Computed values

Compound, Space group, Case, Functional, Remark, Result
Pb3SnS4, C2/m, "(010) surface, 8.3 Å film", HSE, doubtful: it includes the strain energy of another functional's geometry, surface energy 0.2 J/m²
TaNb5Ir2 intermetallic, P-4m2, "neutral V_Nb center (site 1 of 2), relative to the pure elements, supercell of 32 atoms", SOGGA, doubtful: it includes the strain energy of another functional's geometry, defect formation energy 3.8 eV
Zr3SiN, Cmcm, "In_Si center, 1/6 substitution", r2SCAN+SOC, -, density of states within about 0.4 eV of the Fermi level 0.470 states/eV per atom
chromium molybdenum boride CrMoB, P4/nbm, -, PET-OMat-S (machine-learned potential), -, energy of formation -0.3 eV per atom